Calculated properties

With RPBE//rev-vdW-DF2, we obtain for the reaction Mo(CH2CHCHCH2)3* + O* → Mo(CH2CHCHCH2)2(CH2CHCCH2)* + OH* on Mo(110) precovered with 9.1 O per nm² (1.75 nm² cell) an activation barrier from the separately adsorbed reactants of 0.92 eV.

Calculations on the reaction HCOOH* + F* → HCOO* + HF* on Ru(0001) precovered with 11.8 F per nm² (1.02 nm² cell) with r2SCAN+rVV10//rev-vdW-DF2 (remark: the same calculation in rev-vdW-DF2 missed its lab check on clean surfaces' barriers; only an estimate, as no saddle converged) yield an activation barrier from the separately adsorbed reactants of 0.78 eV.

With rev-vdW-DF2, we obtain for the reaction Rh(EtCp)(chd)* + O* → Rh(EtCp)* + cyclo[CH(O)CHCH2CH2CHCH]* on Rh(100) (chd: 1,3-cyclohexadiene) (remark: this method missed its lab check; the path may rise further; only an estimate, as no saddle converged) an activation barrier from the separately adsorbed reactants of 0.58 eV.

With rev-vdW-DF2, we obtain for the reaction CHC(CF3)O* + O* → CC(CF3)O* + OH* on Ir(100) (remark: this method missed its lab check) an activation barrier from the separately adsorbed reactants of 0.69 eV.